DFT results

gaseous MoF2Cl3⁻, triplet, anion of: trichlorodifluoromolybdenum; ωB97X-D3(BJ); net Hirshfeld charge on the Mo atom: 0.63 e; Hirshfeld charge q(F) per atom: -0.27 e; least positive Hirshfeld charge at a single Cl center: -0.41 e; highest net charge on an individual chlorine atom from Hirshfeld population analysis: -0.26 e; unpaired spin population on molybdenum from Hirshfeld analysis: 1.64; Hirshfeld spin population on each F atom: 0.06
gaseous MoMeF2⁻, quintet, anion of: difluoro(methyl)molybdenum; ωB97X-D3(BJ); net Hirshfeld charge on the Mo atom: 0.28 e; methyl ligand Hirshfeld charge q(Me): -0.38 e; Hirshfeld charge q(F) per atom: -0.45 e; unpaired spin population on molybdenum from Hirshfeld analysis: 3.66; Hirshfeld spin on the Me ligand: 0.12; minimum Hirshfeld spin population on any F atom: 0.10